NaPt2Se3 (No. 166); r2SCAN+rVV10; enthalpy of formation -0.63 eV/atom
Mg2Cu (I4/mcm); r2SCAN; enthalpy of formation -0.09 eV/atom; vs experiment: Mg2Cu (Fddd): formation enthalpy = -6.95 kcal/mol (298 K)
Cs2AgGaF6 (No. 166); r2SCAN+rVV10; enthalpy of formation -2.73 eV/atom
TiCo2Be (No. 225); PBE; enthalpy of formation -0.43 eV/atom
Ag4Cu4O7 (No. 119); r2SCAN; enthalpy of formation -0.41 eV/atom
FePdCu (No. 44); r2SCAN; enthalpy of formation -0.06 eV/atom
CsNb2Cl7 (No. 13); r2SCAN+rVV10; enthalpy of formation -1.80 eV/atom
ZrIn3 (No. 139); PBE; enthalpy of formation -0.23 eV/atom
Sr4FeIrO8 (No. 65); r2SCAN; enthalpy of formation -2.37 eV/atom
V (vanadium) (No. 223), nonmagnetic calculation; PBE; enthalpy of formation 0.05 eV/atom
NaGaH2 (No. 62); r2SCAN; enthalpy of formation -0.22 eV/atom
MnTe (manganese telluride) (No. 164); r2SCAN; enthalpy of formation -0.59 eV/atom; vs experiment: MnTe (P63/mmc): formation enthalpy = -26.6 kcal/mol (298 K, calorimetry)
Ca6Bi2As (No. 189); r2SCAN; enthalpy of formation -0.90 eV/atom
YFe8Co4 (No. 139); r2SCAN; enthalpy of formation -0.10 eV/atom
NaCu3O2 (Ibam); PBE; enthalpy of formation -0.66 eV/atom
RbSb2O5F (No. 119); r2SCAN+rVV10; enthalpy of formation -1.89 eV/atom
La3Au3Bi4 (No. 220); HSE06; enthalpy of formation -0.96 eV/atom
MnBrCl (No. 31); r2SCAN+U+rVV10; enthalpy of formation -1.41 eV/atom
FeOCl (iron oxychloride) (No. 74); r2SCAN+rVV10; enthalpy of formation -1.37 eV/atom; vs experiment: FeOCl (rhombic, Pmmn): formation enthalpy = -408.4 kJ/mol (298 K)
Ba2BiInS5 (No. 36); r2SCAN; enthalpy of formation -1.49 eV/atom
Zr2Ti2As3 (No. 199); r2SCAN; enthalpy of formation -1.02 eV/atom
(SCl2)(POCl3) (No. 11); r2SCAN+D4; enthalpy of formation -0.85 eV/atom
Co3CdN (No. 221); r2SCAN; enthalpy of formation 0.07 eV/atom
K2NaIF2 (No. 62); r2SCAN; enthalpy of formation -2.38 eV/atom
Nb3Ni5Sb5 (No. 5); PBE; enthalpy of formation -0.31 eV/atom
Na2TiO3 (No. 15); HSE06; enthalpy of formation -2.54 eV/atom; vs experiment: Na2TiO3 (phase not stated): formation enthalpy = -380 kcal/mol, or -2.746 eV/atom (298 K)
BaSrScOsO6 (No. 216); r2SCANh; enthalpy of formation -2.79 eV/atom
MgHfO3 (magnesium hafnate) (No. 161); PBE0; enthalpy of formation -3.29 eV/atom
BaInS2Cl (No. 26); r2SCAN+rVV10; enthalpy of formation -1.79 eV/atom
MgFe2O4 (R3m); PBE; enthalpy of formation -1.64 eV/atom; vs experiment: MgFe2O4 (Fd-3m): formation enthalpy = -1427.7 kJ/mol (298 K)
CrAsO3 (chromium(III) arsenite) (No. 62); r2SCAN+U; enthalpy of formation -1.73 eV/atom
VSeI (P21/m); r2SCAN+rVV10; enthalpy of formation -0.84 eV/atom